Calculated properties

r²SCAN gives Mg5Ti2Nb2C3O6 (P-3m1) a density of 4.93 g cm⁻³, an energy above the convex hull of competing phases of 36 meV per atom, a cohesive energy of 6.13 eV atom⁻¹ and a total density of states (TDOS) at E<sub>F</sub> of 0.12 per eV per atom. r²SCAN predicts that monoclinic Ti<sub>4</sub>C<sub>2</sub>O (C2/m) has a density of 4.85 g cm⁻³, an energy above the convex hull of competing phases of 87 meV per atom, a cohesive energy of 6.66 eV atom⁻¹ and a total density of states (TDOS) at E<sub>F</sub> of 0.41 per eV per atom. r²SCAN predicts that monoclinic W<sub>3</sub>MnIr<sub>4</sub> (P2/m) has a density of 19.55 g cm⁻³, an energy above the convex hull of competing phases of 25 meV per atom, a cohesive energy of 7.27 eV atom⁻¹ and a total density of states (TDOS) at E<sub>F</sub> of 0.56 per eV per atom. r²SCAN gives BaSrO2 (R-3m) a density of 5.56 g cm⁻³, an energy above the convex hull of competing phases of 23 meV per atom and a cohesive energy of 5.21 eV atom⁻¹. HSE06+D3 predicts that CsSb (Cmcm) has a density of 4.93 g cm⁻³ and an energy above the convex hull of competing phases of 31 meV per atom. As measured, CsSb (P212121) has a density of 4.58 g/cm³ (X-ray). r²SCAN+U gives tetragonal Ba<sub>16</sub>Cu<sub>7</sub>ThHfTe<sub>7</sub>O<sub>48</sub> (P4/mmm) a density of 6.98 g cm⁻³ and an energy above the convex hull of competing phases of 21 meV per atom. r²SCAN+rVV10 gives monoclinic tetrafluoroethylene (P2<sub>1</sub>/c) a density of 2.39 g cm⁻³, an energy above the convex hull of competing phases of 428 meV per atom and a cohesive energy of 4.40 eV atom⁻¹. r²SCAN+rVV10 predicts that hexagonal Rb<sub>3</sub>MgScHfO<sub>6</sub> (P-6c2) has a density of 5.77 g cm⁻³, an energy above the convex hull of competing phases of 49 meV per atom and a cohesive energy of 5.52 eV atom⁻¹. r²SCAN+U+rVV10 gives triclinic Cu<sub>2</sub>B<sub>2</sub>O<sub>5</sub> (P-1) a density of 4.39 g cm⁻³ and an energy above the convex hull of competing phases of 90 meV per atom. r²SCAN predicts that In3AlP4 (P-43m) has a density of 4.24 g cm⁻³, an energy above the convex hull of competing phases of 9 meV per atom and a cohesive energy of 3.51 eV atom⁻¹. r²SCAN+rVV10 predicts that orthorhombic LiIn<sub>9</sub>SnSe<sub>4</sub>S<sub>12</sub> (Pmm2) has a density of 4.77 g cm⁻³, an energy above the convex hull of competing phases of 45 meV per atom and a cohesive energy of 3.58 eV atom⁻¹. r²SCAN gives tetragonal Co<sub>2</sub>Ni<sub>2</sub>Pt<sub>5</sub> (P4/mmm) a density of 16.48 g cm⁻³, an energy above the convex hull of competing phases of 14 meV per atom, a cohesive energy of 5.37 eV atom⁻¹ and a total density of states (TDOS) at E<sub>F</sub> of 0.81 per eV per atom.